Compound  Case  Method  Remark  out-of-plane IR intensity per cell [km/mol]
Si(100)-(2×1), with one OH and one H on each dimer, and every OH on the same side of the row  band of the Si-O stretch of OH bonded to Si (2 modes per cell) at the reacting site before the step O-H* + Hf(NEtMe)4 → O-Hf(NEtMe)3* + HNEtMe, 1.2 nm² cell  GGA-PBEsol  not checked against measurements  130
α-cristobalite SiO2(101) with 4.9 single silanols per nm²  band of the bend of OH bonded to Hf (mixed with the torsion of OH bonded to Si; Hf-O stretch of OH bonded to Hf; one mode per cell) at the reacting site after the step Hf-O-H* + ZrCl4 → Hf-O-ZrCl3* + HCl (earlier: HfCl4 binds at O-H and loses Cl as HCl, then H2O replaces the grafted group's Cl with OH, releasing HCl (three times)), 1.6 nm² cell  GGA-PBEsol  not checked against measurements; the product may have lower forms  8.6